{"compound": "zinc-blende GaAs", "space_group": "F-43m", "system": "interstitial C, charge +1, spin 1/2, about C2v symmetry, nucleus: As with 1 C at 1.92 Å and 3 Ga at 2.46 to 2.61 Å, 1.92 Å from the atom with the most spin, mean of 2 alike", "method": "DD-PBE0 on HSE06 geometries", "remark": "the isotropic part lacks core polarization", "isotropic ⁷⁵As hyperfine coupling a [MHz]": -25.8, "axial ⁷⁵As hyperfine coupling b (A∥ = a + 2b) [MHz]": -7.44}